DFT-r2SCAN gives Ca6Nb34C39 [I4/m] a volume of 11.8 Å³/atom. r2SCAN+U gives zircon-type titanium orthosilicate a bulk modulus of 246 GPa. r2SCAN+U predicts that Ba4Mo3O10 [I4/mmm] has an energy of a vacancy of O in a face of 4.97 eV. DFT-r2SCAN gives TiFeOs₂Al₂ [Cmmm] an energy of formation of -0.47 eV/atom.